Computed values

## ScNiAl₂ (Cmcm), (001) facet, film thickness 16.6 Å
DFT-LDA results
theoretical band-gap energy: 0.00 eV

## NpPd₂Si₂ (I4/mmm)
DFT-LDA results
remark: not the ground state
theoretical band-gap energy: 0.00 eV

## Mg₄Pd₂Ag₃ (P3̄m1), (101̄0) facet, film thickness 15.6 Å
HSE06 hybrid DFT results
theoretical band-gap energy: 0.00 eV

## ScPt₅Ge (P4/mmm)
r2SCAN+rVV10 results
theoretical band-gap energy: 0.00 eV

## In₂Al₂BAs₂P₃ (Cm)
GGA-PBEsol results
theoretical band-gap energy: 0.52 eV

## InAl2PAs2 (C2/m)
r2SCAN meta-GGA results
theoretical band-gap energy: 0.00 eV

## Mg₂Sc₃Ni₂, (110) surface slab, ≈11-Å-thick layer with the outermost Mg substituted by Li, indices in the ordered crystal's lattice basis
HSE06 hybrid DFT results
theoretical band-gap energy: 0.00 eV

## La₂In (Pnma), (010) facet, film thickness 11.1 Å
HSEsol results
theoretical band-gap energy: 0.00 eV

## Ti₅WRu₆, (001) surface slab, ~13 Å thick ({110} of the parent cubic lattice)
r2SCAN meta-GGA results
theoretical band-gap energy: 0.00 eV

## Ti2Sn3S6Se4 (C2/m), sheet, 2 layers
vdW-DF-cx results
theoretical band-gap energy: 0.00 eV

## SrAg₂SeTe (P3m1), (112̄0) facet, film thickness 4.5 Å
HSE06 hybrid DFT results
theoretical band-gap energy: 2.26 eV

## Co₂Ni₃Al₅ (C2/m)
HSE06 hybrid DFT results
theoretical band-gap energy: 0.00 eV

## YWN₃ (Ama2)
TM results
theoretical band-gap energy: 1.59 eV

## CaSnTeO₆ (P312), (112̄0) facet, film thickness 10.6 Å
r2SCAN+D3(BJ)-ATM results
theoretical band-gap energy: 2.20 eV

## Cd₈S₅SeTe₂ (Pmm2)
HSE06 hybrid DFT results
theoretical band-gap energy: 1.40 eV

## TaV2N (C2/m), (001) surface, 5.6 Å film
GGA-PBEsol results
theoretical band-gap energy: 0.00 eV

## Ta₂TiVFe₂ (C2/m)
HISS results
theoretical band-gap energy: 0.00 eV

## La5IrGa2 (Pbam), (010) surface, 6.0 Å film
HSE06 hybrid DFT results
theoretical band-gap energy: 0.00 eV

## Y3AlSe2 (Immm)
DFT-LDA results
theoretical band-gap energy: 0.00 eV

## NaLaSe₂ (R3̄m), (112̄0) facet, film thickness 13.0 Å
GGA-PBEsol results
theoretical band-gap energy: 1.89 eV

## Ta₃Mo₄ (R3̄m), (0001) facet, film thickness 19.5 Å
HSE06 hybrid DFT results
theoretical band-gap energy: 0.00 eV

## ZrPd₅In₄ (P4/mmm), (110) facet, film thickness 4.7 Å
HSE06 hybrid DFT results
theoretical band-gap energy: 0.00 eV

## Y₅P₄Sb (R3̄m), (112̄0) facet, film thickness 8.0 Å
HSE06 hybrid DFT results
remark: doubtful
theoretical band-gap energy: 0.31 eV

## SrCd₂Ge₂ (I4/mmm), (100) facet, film thickness 8.9 Å
HSE06 hybrid DFT results
theoretical band-gap energy: 0.00 eV

## Sc2FePt (P4/mmm)
r2SCAN meta-GGA results
theoretical band-gap energy: 0.00 eV

## Mg₂Zn₄Se₄STe (Cm)
r2SCANh results
theoretical band-gap energy: 2.06 eV

## ScZr₂Zn₅ (I4/mmm)
HSE06 hybrid DFT results
theoretical band-gap energy: 0.00 eV

## Hf4NbN5 (I4/m)
GGA-PBEsol results
theoretical band-gap energy: 0.00 eV

## Zr₂InN, (112̄0) surface slab, thickness t ≈ 10 Å (ordered-cell indices)
SG4 results
theoretical band-gap energy: 0.00 eV

## MgHf₂O₅ (Cmcm), (001) facet, film thickness 10.4 Å
HSE06@PBE results
theoretical band-gap energy: 5.15 eV

## GaVO4 (Cmcm), (110) surface, 13.8 Å film
HSE03 results
theoretical band-gap energy: 1.47 eV

## CaPtGe (Imm2)
HSE06 hybrid DFT results
theoretical band-gap energy: 0.00 eV